Simulation summary

crystal  symmetry  system  method  remark  formation energy [eV]
N5V2W3  P-6m2  neutral vanadium-on-W antisite defect (site 2 of 2), 40-atom cell, μ_i = μ_i(pure element)  WC  doubtful: it includes the strain energy of another functional's geometry  -2.59
V2MoRu  P4/mmm  neutral V vacancy, 32-atom cell, from the pure elements  r2SCAN  -  3.39
FeIr2W  P4/mmm  neutral vacant Fe site, 32-atom cell, μ_i = μ_i(pure element)  PET-OMat-S (machine-learned potential)  -  2.50
SnGe9Si6  R3m  neutral Si vacancy (site 1 of 6), 48-atom cell, from the pure elements  r2SCAN  doubtful  2.86
Sc3Ga3Al2N8  P-4  neutral Li interstitial, 32-atom cell, from the pure elements  PBEsol  -  1.19
Cu2Ga2NiPdZr2  P-4m2  neutral vacant Ni site, 32-atom cell, μ_i = μ_i(pure element)  r2SCAN+rVV10  -  1.05
C4MoWZr2  P2/m  neutral Zr-on-Mo antisite defect, 32-atom cell, μ_i = μ_i(pure element)  PBEsol  -  -1.54
Al2In4P5Sb  P1  neutral interstitial Sb, 48-atom cell, μ_i = μ_i(pure element)  HSE06  doubtful: it includes the strain energy of another functional's geometry  4.31
Cd4Hg2S3Se3  Pmm2  neutral Cd vacancy (site 4 of 4), 24-atom cell, from the pure elements  r2SCAN  -  4.23
CuMgPd2  P4/mmm  neutral vacant Mg site, 32-atom cell, μ_i = μ_i(pure element)  r2SCAN  -  2.42
SrCaMgPAs  Cmc21  neutral Ca vacancy, 60-atom cell, from the pure elements  HSE06  doubtful: it includes the strain energy of another functional's geometry  4.86
AuRu2Ti3  P4/mmm  neutral Ti-on-Au antisite defect, 24-atom cell, μ_i = μ_i(pure element)  MACE-MPA-0 (machine-learned potential)  -  0.55
Cs2CuK2RbSb2  R-3m  neutral vacant Rb site, 32-atom cell, μ_i = μ_i(pure element)  r2SCAN  -  0.94
As4Ga6InP3  R3m  neutral As-on-P antisite defect (site 2 of 3), 42-atom cell, μ_i = μ_i(pure element)  r2SCAN+D3(BJ)  doubtful: it includes the strain energy of another functional's geometry  0.18
CrN4Ti2Zr  P4/mmm  neutral vacant Zr site, 32-atom cell, μ_i = μ_i(pure element)  HSE06  doubtful: it includes the strain energy of another functional's geometry  4.18
BaGa6Ni4  P-6m2  neutral H interstitial defect, 33-atom cell, μ_i = μ_i(pure element)  r2SCAN  doubtful: a label or description may not fit the structure that was computed  0.04